Computed values

hybrid DFT (HSE06) gives GaMgGeAs3 [Cc] a calculated least direct gap of 1.67 eV.